{"formula": "calcio-olivine (Ca2SiO4)", "xc": "perturbation theory (r²SCAN)", "ion-clamped dielectric constant passed to AMSET": 2.8}
{"formula": "CuGaTeS", "sg": "No. 9", "xc": "r2SCAN", "highest principal lattice thermal conductivity (LTC) at 300 K from an r2SCAN phonon BTE calculation [W/(m K)]": 8.98, "lattice thermal conductivity enhancement on isotopic purification at 300 K (r2SCAN) [%]": 1.32}
{"formula": "CaBi2Se4", "sg": "No. 6", "xc": "r2SCAN", "cell volume per atom [Å³/atom]": 29.5}
{"formula": "Nd4GaTe3", "sg": "No. 13", "xc": "r²SCAN+rVV10", "principal plasma energy ratio ħω_p,mid/ħω_p,max": 0.96, "α_sol (flat surface) [%]": 60, "plasmonic quality factor −ε1/ε2 at 800 nm": 0.00, "reflectance R at λ = 800 nm [%]": 42, "absolute reflectance anisotropy between polarizations at 800 nm [points]": 2}